Ga1 Sc1 Se1 Te2 [Pnma, No. 62]
functional: DFT-r2SCAN
volumetric mass density: 5.06 g/cm^3
cohesion energy: 3.87 eV per atom

Ag7Au11In2 [P4mm]
functional: DFT-r2SCAN
volumetric mass density: 14.73 g/cm^3
ΔE vs. competing phases: 13 meV per atom
cohesion energy: 3.23 eV per atom
density of states at the Fermi energy: 0.24 per eV per atom

Gd$_3$Al$_5$O$_{12}$ garnet
functional: DFT-r2SCAN
volumetric mass density: 5.98 g/cm^3
ΔE vs. competing phases: -7 meV per atom
cohesion energy: 6.72 eV per atom
experimental value: density = 5.97 g/cm³ (garnet, theoretical density from lattice constant)

intermetallic Pt$_3$InSn$_5$ [Imm2, No. 44]
functional: DFT-r2SCAN
volumetric mass density: 10.66 g/cm^3
ΔE vs. competing phases: -5 meV per atom
cohesion energy: 4.46 eV per atom
density of states at the Fermi energy: 0.28 per eV per atom

intermetallic Ta$_4$OsAu$_2$ [I4/mmm, No. 139]
functional: DFT-r2SCAN
volumetric mass density: 18.16 g/cm^3
ΔE vs. competing phases: 94 meV per atom
cohesion energy: 6.85 eV per atom
density of states at the Fermi energy: 0.73 per eV per atom

calcium magnesium chloride CaMgCl$_4$ [I4$_1$/a, No. 88]
functional: r²SCAN+rVV10
volumetric mass density: 2.42 g/cm^3
ΔE vs. competing phases: 46 meV per atom
cohesion energy: 4.00 eV per atom

intermetallic KPt$_2$ [P6/mmm, No. 191]
functional: r²SCAN+rVV10
volumetric mass density: 9.20 g/cm^3
ΔE vs. competing phases: 418 meV per atom
cohesion energy: 4.23 eV per atom
density of states at the Fermi energy: 0.94 per eV per atom

manganese beryllium phosphide MnBe$_2$P$_2$ [Pnnm, No. 58]
functional: DFT-r2SCAN
volumetric mass density: 3.31 g/cm^3
ΔE vs. competing phases: -12 meV per atom
cohesion energy: 3.94 eV per atom

3C-GeC
functional: DFT-r2SCAN
volumetric mass density: 5.87 g/cm^3
ΔE vs. competing phases: 385 meV per atom
cohesion energy: 5.36 eV per atom

copper gallium selenide CuGa$_5$Se$_4$ [I$\bar{4}$, No. 82]
functional: r²SCAN+rVV10
volumetric mass density: 4.95 g/cm^3
ΔE vs. competing phases: 238 meV per atom
cohesion energy: 3.34 eV per atom

potassium palladium vanadium oxide KPdVO$_4$ [P4/n, No. 85]
functional: r²SCAN+rVV10
volumetric mass density: 3.70 g/cm^3
ΔE vs. competing phases: 137 meV per atom
cohesion energy: 4.97 eV per atom

As4 S30 [P1, No. 1]
functional: r²SCAN+D4
volumetric mass density: 2.18 g/cm^3
ΔE vs. competing phases: 37 meV per atom

CdBe2S3 [Cmc21]
functional: r²SCAN+rVV10
volumetric mass density: 3.65 g/cm^3
ΔE vs. competing phases: 22 meV per atom
cohesion energy: 4.12 eV per atom

Hf2MoC3 [C2/m]
functional: DFT-r2SCAN
volumetric mass density: 11.62 g/cm^3
ΔE vs. competing phases: 88 meV per atom
cohesion energy: 7.57 eV per atom
density of states at the Fermi energy: 0.32 per eV per atom

N10 Si2 Ta2 Ti5 [P$\bar{3}$m1, No. 164]
functional: DFT-r2SCAN
volumetric mass density: 6.94 g/cm^3
ΔE vs. competing phases: 32 meV per atom
cohesion energy: 6.69 eV per atom
density of states at the Fermi energy: 0.21 per eV per atom

As2 Ca6 Se3 [C2/m, No. 12]
functional: DFT-r2SCAN
volumetric mass density: 3.21 g/cm^3
ΔE vs. competing phases: 89 meV per atom
cohesion energy: 4.16 eV per atom

Ba8 O24 Ta1 W3 Zn4 [Pm$\bar{3}$m, No. 221]
functional: DFT-r2SCAN
volumetric mass density: 7.63 g/cm^3
ΔE vs. competing phases: 20 meV per atom
cohesion energy: 5.75 eV per atom
density of states at the Fermi energy: 0.33 per eV per atom

AgInSn2Se2S4 [I41/amd]
functional: DFT-r2SCAN
volumetric mass density: 5.02 g/cm^3
ΔE vs. competing phases: 21 meV per atom
cohesion energy: 3.35 eV per atom

barium titanium aluminum oxide BaTi$_2$AlO [P4/nmm, No. 129]
functional: DFT-r2SCAN
volumetric mass density: 4.96 g/cm^3
ΔE vs. competing phases: 355 meV per atom
cohesion energy: 4.57 eV per atom
density of states at the Fermi energy: 0.55 per eV per atom

cobalt aluminum oxide Co$_3$Al$_5$O$_{12}$ [R3, No. 146]
functional: DFT-r2SCAN
volumetric mass density: 4.92 g/cm^3
ΔE vs. competing phases: 19 meV per atom
cohesion energy: 5.86 eV per atom

Ge1 S1 [P2$_1$/c, No. 14]
functional: r²SCAN+rVV10
volumetric mass density: 4.04 g/cm^3
cohesion energy: 3.83 eV per atom
experimental value: Ge1 S1 (Pnma): cohesive energy = 715 kJ/mol (heats of formation); Ge1 S1 (amorphous): density = 3.31 g/cm³

potassium copper carbide KCuC$_2$ [P4/mmm, No. 123]
functional: DFT-r2SCAN
volumetric mass density: 2.36 g/cm^3
cohesion energy: 4.77 eV per atom

radium cerium platinum oxide Ra$_2$CePtO$_6$ [P6$_3$/mmc, No. 194]
functional: r²SCAN+U
volumetric mass density: 9.02 g/cm^3
ΔE vs. competing phases: 20 meV per atom

Bi6 Cd1 Pb2 Te24 Y7 [R3m, No. 160]
functional: r²SCAN+rVV10
volumetric mass density: 6.56 g/cm^3
ΔE vs. competing phases: 86 meV per atom
cohesion energy: 3.66 eV per atom
density of states at the Fermi energy: 0.48 per eV per atom